DFT results

compound  space group  method  remark  result
Co1 Ni1 Ru2  P4/mmm  PET-OMat-S (machine-learned potential)  doubtful: the cell is unstable against strain in DFT  C11 186.3 GPa; C12 281.0 GPa; C13 222.8 GPa; C33 312.9 GPa; C44 155.7 GPa
Hf1 O8 Si2 Zr1  Cm  LDA+U  -  calculated band gap 4.03 eV
Nb2 O9 Sr3 V1  P-3m1  PBE+U  -  magnetic moment per atom 0.20 μ_B/atom
Cr1 Cu1 Te2  P-4m2  DFT (LDA)  -  electronic DOS in a window of about ±0.2 eV centered on the Fermi energy 0.497 states/eV per atom; electron spin polarization in an energy window around EF 99.73 %; largest single-site spin moment (m_max) 2.884 μ_B
NaCl-type CuO  -  LDA (VWN)  -  electronic DOS in a window of about ±0.2 eV centered on the Fermi energy 0.749 states/eV per atom; mean Fermi velocity ⟨vF⟩ 4.609 10⁵ m/s
GeSi4C5  P3m1  GFN1-xTB (tight binding)  -  mh* (harmonic average over directions) 0.878 mₑ; Hill-averaged shear modulus GH 130.7 GPa; modulus of elasticity (Hill average) 320.9 GPa; C11 388.7 GPa; C12 117.2 GPa
C2 W1 Zr1  R-3m  SCAN  doubtful: it includes the strain energy of another functional's geometry  formation energy -0.45 eV per atom
MnCoTe2  P-3m1  DFT (PBE)  -  largest single-site spin moment (m_max) 3.544 μ_B